Computed values

| Crystal | Symmetry | System | Theory | Remark | Result |
|---|---|---|---|---|---|
| Zn3S2Se | P21 | As_S defect (site 1 of 2), 1 out of 8 | GGA-PBEsol | doubtful | total spin moment per cell 0.204 μ_B; largest atomic spin magnetic moment 0.055 μ_B |
| lanarkite (Pb2SO5) | - | In_Pb defect (5-fold site), 25% In doping | DFT-LDA | - | total spin moment per cell 0.919 μ_B; largest atomic spin magnetic moment 0.262 μ_B |
| LaScSi2O7 | C2 | N_O defect (site 3 of 4), 7.14% N doping | r²SCAN | - | total spin moment per cell 1 μ_B; largest atomic spin magnetic moment 0.571 μ_B |
| ReNCl4 | I4 | S_N defect, 1 out of 4 | DFT-LDA | - | total spin moment per cell 0.930 μ_B; largest atomic spin magnetic moment 0.259 μ_B |
| In2AsSb | P3m1 | neutral Sb_i defect, 36-atom supercell | HSE | doubtful | total spin moment per cell 1 μ_B |
| MgZn3O4 | P3m1 | neutral Zn vacancy (site 2 of 3), 32-atom cell | GGA-PBE | doubtful: the moment doesn't fit the electron count, so bands are partly filled on this k-mesh | total spin moment per cell 1.846 μ_B; largest atomic spin magnetic moment 0.331 μ_B |
| PbGe2SiO8 | C2 | N substituting for O (site 4 of 4), 6.25% N | GGA-PBE | - | total spin moment per cell 1 μ_B; largest atomic spin magnetic moment 0.687 μ_B |
| B6P | R-3m | neutral B-on-P antisite, 28-atom cell | SCAN | doubtful: the moment doesn't fit the electron count, so bands are partly filled on this k-mesh | total spin moment per cell 1.441 μ_B; largest atomic spin magnetic moment 0.092 μ_B |
| Na2CO3 | C2/m | B substituting for C, 25% B | r²SCAN | - | total spin moment per cell 1 μ_B; largest atomic spin magnetic moment 0.235 μ_B |
| InGaAlAs3 | Cm | neutral As vacancy (next to 2 Al, 1 Ga and 1 In), 36-atom cell | GGA-PBE | doubtful: the moment doesn't fit the electron count, so bands are partly filled on this k-mesh | total spin moment per cell 0.552 μ_B; largest atomic spin magnetic moment 0.036 μ_B |
| SnGe3Si2N8 | Pm | neutral V_N defect (site 8 of 8), 28-atom supercell | GGA-PBEsol | doubtful | total spin moment per cell 0.281 μ_B; largest atomic spin magnetic moment 0.014 μ_B |
| Lu2TaNbO8 | P2 | neutral Nb_Lu defect (site 2 of 2), 24-atom supercell | GGA-PBE | - | total spin moment per cell 2 μ_B; largest atomic spin magnetic moment 1.104 μ_B |
| Al3InGa2N6 | P1 | neutral Ga vacancy (site 2 of 2), 36-atom cell | DFT-LDA | - | total spin moment per cell 3 μ_B; largest atomic spin magnetic moment 0.650 μ_B |
| tetragonal PbTiO3 | - | N_O defect (1-fold site), 16.7% N doping | GGA-PBE | doubtful: the moment doesn't fit the electron count, so bands are partly filled on this k-mesh | total spin moment per cell 0.684 μ_B; largest atomic spin magnetic moment 0.340 μ_B |
| Cr3Si | Fm-3m | Mo_Cr defect (next to 4 Cr and 4 Si), 1 out of 24 | GGA-PBEsol | doubtful | total spin moment per cell 6.284 μ_B |
| ScBiSb2Te6 | - | Pb substituting for Sb (site 1 of 2) in a sheet, 1 in 4 | GGA-PBEsol | doubtful: the moment doesn't fit the electron count, so bands are partly filled on this k-mesh | total spin moment per cell 0.664 μ_B; largest atomic spin magnetic moment 0.046 μ_B |
| Sn2GeSSe5 | - | Sb substituting for Sn (next to 2 S and 4 Se) in a sheet, 1 in 6 | r²SCAN | doubtful | total spin moment per cell 1 μ_B |
| AlPO4 | I-4 | neutral Cu interstitial, under -1.5% of biaxial strain in the (001) plane, 48-atom cell | GGA-PBEsol | - | total spin moment per cell 1 μ_B; largest atomic spin magnetic moment 0.211 μ_B |
| C | - | B_C defect in a sheet, 3.12% B doping | GGA-PBE | doubtful: the moment doesn't fit the electron count, so bands are partly filled on this k-mesh | total spin moment per cell 0.556 μ_B; largest atomic spin magnetic moment 0.018 μ_B |
| MgZnSe2 | P-4m2 | Fe_Mg defect, 25% Fe doping | GGA-PBE | - | total spin moment per cell 4 μ_B; largest atomic spin magnetic moment 3.307 μ_B |
| GeSi2N4 | Pm | neutral N vacancy (site 1 of 8), 28-atom cell | revPBE+D3(BJ) | doubtful: the moment doesn't fit the electron count, so bands are partly filled on this k-mesh | total spin moment per cell 0.795 μ_B; largest atomic spin magnetic moment 0.127 μ_B |
| BiIn3O6 | R3 | Mo_In defect (site 1 of 3), 1 out of 9 | GGA-PBE | doubtful: the moment doesn't fit the electron count, so bands are partly filled on this k-mesh | total spin moment per cell 2.88 μ_B; largest atomic spin magnetic moment 1.396 μ_B |
| antiperovskite Ca3PbO | Pm-3m | Mn_Pb defect, 1 out of 8 | AM05+U | doubtful: the moment doesn't fit the electron count, so bands are partly filled on this k-mesh | total spin moment per cell 5.503 μ_B; largest atomic spin magnetic moment 4.710 μ_B |
| MgAl2SiO6 | P-3m1 | neutral Mg_Al defect, 40-atom supercell | r2SCAN+D4 | - | total spin moment per cell 0.975 μ_B; largest atomic spin magnetic moment 0.343 μ_B |
| Ga2AlN3 | P3m1 | neutral Ga interstitial, 36-atom cell | PBE+D3 | - | total spin moment per cell 1 μ_B; largest atomic spin magnetic moment 0.170 μ_B |
| CoCuAl | F-43m | Pd_Cu defect, 1 out of 8 | GGA-PBEsol | - | total spin moment per cell 6.162 μ_B; largest atomic spin magnetic moment 0.963 μ_B |
| Ba3SrNb2O9 | P-3m1 | W_Nb defect, 1 out of 4 | HSE | doubtful | total spin moment per cell 1 μ_B; largest atomic spin magnetic moment 0.710 μ_B |
| HfSSe | P-3m1 | neutral Se vacancy, 24-atom cell | DFT-LDA | doubtful | total spin moment per cell 0.338 μ_B; largest atomic spin magnetic moment 0.033 μ_B |
| beta-Si3N4 | - | neutral H_i defect, 42-atom supercell | DFT-LDA | doubtful | total spin moment per cell 0.207 μ_B; largest atomic spin magnetic moment 0.007 μ_B |
| ferroelectric NaNO2 | - | neutral Na_i defect, 32-atom supercell | SCAN | - | total spin moment per cell 1 μ_B; largest atomic spin magnetic moment 0.227 μ_B |
| W3MoS2Se6 | Pm | Bi substituting for Se (site 5 of 6), 1 in 12 | PBE+D3(BJ) | doubtful: the moment doesn't fit the electron count, so bands are partly filled on this k-mesh | total spin moment per cell 0.750 μ_B; largest atomic spin magnetic moment 0.106 μ_B |
| wurtzite AlAs | - | Ge_Al defect, 1 out of 24 | GGA-PBEsol | doubtful | total spin moment per cell 0.224 μ_B; largest atomic spin magnetic moment 0.026 μ_B |